First-principles data

Crystal, System, Functional, Remark, Result
breakdown of CH2CO already adsorbed on iridium (111) into CH2* and CO*, -, rev-vdW-DF2, not checked against measurements, reaction energy (each species adsorbed separately) -0.80 eV
Si(100) 2×1 with both atoms of every dimer bearing one F, "etch step (*Si)2(*SiF)Si• + F2(g) → (*Si)2(*SiF)SiF + F(g) (the dangling bond taking F from F2), 1.18 nm^2 surface supercell", HSE06-D3(BJ)//r2SCAN+rVV10, not checked against measurements; other bonds change too, reaction energy (from the separated reactants to the separated products) -4.05 eV